Simulation summary

otherwise H-covered Si(001)-2×1, gain peak (mostly the Ge-H stretch of GeH bonded to Ge and two Si) in the infrared difference spectrum (after less before, reacting groups only, field normal to the surface, 20 cm-1 line width) of the step H2O(g) → OH* + H* (at the two atoms of one dimer (bare Ge and bare Ge)), 2.4 nm² cell by r²SCAN+rVV10 (remark: the product may have lower forms) → harmonic wavenumber 2074 cm⁻¹
SiO2 (amorphous, surface OH: 4.1 nm⁻²), band of the rock of CH3 bonded to Si (the highest in wavenumber of 3 such; 2 modes per cell) at the reacting site after the step O-H* + O-SiMe2(NMe2)* → (O)2SiMe2* + HNMe2 (earlier: SiMe2(NMe2)2 binds at O-H and loses NMe2 as HNMe2), 1.5 nm² supercell by r²SCAN+rVV10 (remark: such values missed their lab check in r2SCAN+rVV10; one small patch, and a learned potential made the glass; the product may have lower forms) → harmonic freq. (intensity-weighted avg.) 876 cm⁻¹